First-principles data

compound; system; method; remark; peak energy of the proposed reaction pathway with respect to the gaseous reactant [eV]
decomposition of surface-bound AlHI2 to surface-bound AlI2 and hydrogen adatom on Mo(110); -; rev-vdW-DF2; "this method missed its lab check; no saddle, as the path falls straight to the products; a reactant or product has no intact minimum; further bonds break past the saddle"; -4.09
the reaction SiBr4* → SiBr3* + Br* on W(110); -; r²SCAN+rVV10//rev-vdW-DF2; "the same calculation in rev-vdW-DF2 missed its lab check; it probably has a faster way to split; no saddle, as the path falls straight to the products; a reactant or product has no intact minimum; further bonds break past the saddle"; -3.93
elementary step C2H2_ad → 2 CH_ad on Ir(111) with a C precoverage of 3.9 × 10¹⁴ atoms/cm²; surface cell area 1.03 nm²; rev-vdW-DF2; "this method missed its lab check on clean surfaces' barriers; the search may have missed a lower arrangement of the layer; the barrier may be far too high, as the top wasn't joined to the reactant; any barrier to entering the layer is left out; no saddle, as the path falls straight to the products"; -1.68
SiBr2I2* dissociation to SiBr2I* + I* over the hexagonal MoSi2(10-11) surface with Si termination; -; RPBE//rev-vdW-DF2; "the surface itself rearranges; no saddle, as the path falls straight to the products"; 0.69
elementary step Si2H6* → SiH3SiH2* + H* at the Co/Si-terminated (110) surface of CoSi2; -; RPBE//rev-vdW-DF2; "it probably has a faster way to split; no saddle was found on the path; a reactant or product has no intact minimum; further bonds break past the saddle"; 0.14
decomposition of adsorbed cyclo[C(CH3)(SiI3)CHCHCHCH] into the adsorbates cyclo[C(CH3)(SiI2)CHCHCHCH] and I on ScSi(010) terminated by Sc and Si (unit cell with c < a < b); -; r²SCAN+rVV10//rev-vdW-DF2; "the same calculation in rev-vdW-DF2 missed its lab check; it probably has a faster way to split; no saddle, as the path falls straight to the products; a reactant or product has no intact minimum"; -3.14
decomposition of surface-bound SiH2F2 to surface-bound SiHF2 and hydrogen adatom on Rh(211); -; RPBE//rev-vdW-DF2; "it probably has a faster way to split; no saddle, as the path falls straight to the products; a reactant or product has no intact minimum; further bonds break past the saddle"; -1.87
Al(CH3)Cl2* dissociation into AlCl2* and CH3* on Ru(0001); -; r²SCAN+rVV10//rev-vdW-DF2; "the same calculation in rev-vdW-DF2 missed its lab check; no saddle, as the path falls straight to the products"; -2.63